DFT results

defect complex of Hf_In and H near the interface of amorphous HfO₂ on amorphous In₂O₃, 3.0 Å deep in a-In₂O₃, measured from interface 1 by TASK (remark: one site in one model; a metastable level in HSE06; the glass itself may hold the carrier; includes a wider rearrangement of the stack; the same calculation in HSE06 missed its lab check) -> transition level above valence band of amorphous In2O3 (+4/+3) 1.20 eV